Simulation summary

wurtzite BeS by HSE06 → calculated band gap 4.63 eV [experimental value: BeS (F-43m): band gap 5.5 eV]
calcium palladium germanide (Ca2PdGe3) (P6/mmm) by r2SCAN → ratio of the second-largest to the largest principal plasma energy 0.75, imaginary part of the interband dielectric function averaged over 800–2500 nm 14.5, spectrally averaged (700–1350 nm) volume-normalised absorption of a small nanosphere in water 10.4 μm² per μm³, spectrally averaged (400–700 nm) volume-normalised absorption of a small nanosphere in water 10.5 μm² per μm³
Li2CN2 (I4/mmm) by r2SCAN, of the electrons alone, at long wavelengths → refractive index n 1.742, linear birefringence 0.444
CaNi2Si (Cmcm) by r2SCAN → magnetic moment per atom 0.00 μB/atom
sodium rhenium nitride (NaReN2) (R3m) by r2SCAN → magnetic moment per atom 0.00 μB/atom
ZrO(SO4) (C2/c) by r2SCAN → ion-clamped dielectric constant 3.22, lowest optical phonon frequency ω_opt(Γ) 47 cm⁻¹, frequency of the highest optical mode at the Γ point (LO–TO splitting included) 1286 cm⁻¹, mean wavenumber of the polar vibrational modes 60 cm⁻¹
Ca2Sn2S3I2 (P-3m1) by rev-vdW-DF2 → magnetic moment per atom 0.00 μB/atom
Ti-Ta-Os compound TiTaOs2 (Fm-3m) by PBE → ΔEf -0.48 eV per atom